DFT results

Formula & System & Theory & Remark & Transition-state energy relative to the separately adsorbed reactants [eV] \\
\hline
Rh(211) surface step *Rh(acac)2 + *O → *Rh(CH$_3$C(O)CHC(CH$_2$)O)(acac) + *OH & acac: acetylacetonate & optB88-vdW//rev-vdW-DF2 & the same calculation in rev-vdW-DF2 missed its lab check; the barrier may be too low, as DFT didn't follow the whole path & 1.23 \\